[r2SCAN meta-GGA] Hf5Te4 in I4/m: magnetic moment = 0.00 μB per atom
[r2SCAN meta-GGA] monoclinic SeSn in C2/m, #12: magnetic moment = 0.00 μB per atom
[r2SCAN meta-GGA] tetragonal BiO2Pa2 in I4/mmm, #139: magnetic moment = 0.60 μB per atom
[DFT (PBEsol)] tetragonal BaCoRuSb2 in I-4m2, #119: magnetic moment = 0.00 μB per atom